Calculated properties

| Compound | Symmetry | Case | Functional | Remark | log₁₀ solubility of P (P/host atomic ratio) at 100 °C | log₁₀ solubility of P (P/host atomic ratio) at 400 °C | log₁₀ solubility of P (P/host atomic ratio) at 800 °C |
|---|---|---|---|---|---|---|---|
| W | Pm3̄n | P at a vacancy trap site, most stable of the inequivalent W sites, vacancies equilibrated, in PH₃/H₂ at 1 bar each, assuming no compound precipitates | RPBE on rescaled r²SCAN geometries | not checked against measurements | -12.1 | -6.0 | -3.0 |